Task: estimate the HSE06 on r²SCAN+rVV10 geometries result for polar orthorhombic (Pca21) HfO$_{2}$ with Y on 6.25% of the cation sites and Mo on 3.12% of the cation sites (stress-free, one quasi-random Hf29Y2MoO64 cell, lowest unconstrained path found for polarization reversal in 32 formula units) (remark: not checked against measurements).
Answer: polarization reversal barrier 38.9 meV per formula unit

Q: What does HSE06 on r²SCAN+rVV10 geometries give for polar orthorhombic (Pca21) ZrO2 with Y on 3.12% of the cation sites and V on 3.12% of the cation sites (stress-free, one quasi-random Zr30YVO64 cell, uniform polarization reversal with the polar and spacer layers swapping roles) (remark: not checked against measurements)?
A: The polarization reversal barrier is 24.9 meV per formula unit.